Computed values

Q: What does LAK on r2SCAN geometries give for a Ga atom (neighbours O at 1.83, 1.88, 1.88 and 1.88 Å; nearest metal In at 3.18 Å; 2.4 Å from the defect) at interstitial H (charge 0; as H on metal; nearest metals Zn at 1.8 Å, Ga at 2.1 Å, Ga at 2.4 Å, Ga at 2.6 Å and Ga at 3.3 Å) in InGaZnO4 (amorphous, quench rate = 3 K/ps) (remark: a learned potential made the glass; the structure isn't a minimum in HSE06; this form is never the stable one in HSE06)?
A: The integrated s spin density within the atom's PAW sphere is -0.003 electrons, the p-orbital spin population in the atom's PAW sphere is -0.005 electrons and the net spin of d character in the atom's projector augmented-wave sphere is -0.001 electrons.